| formula | space group | functional | remark | energy relative to the rocksalt structure [meV/atom] |
|---|---|---|---|---|
| h-MgO | P63/mmc | PBE | doubtful: it includes the strain energy of another functional's geometry | 36.01 |
| GeTe | Ibam | MACE-MPA-0 (machine-learned potential) | doubtful: it includes the strain energy of another functional's geometry | 105.9 |
| CsCl-type AgCl | - | rSCAN | doubtful: it includes the strain energy of another functional's geometry | 123.5 |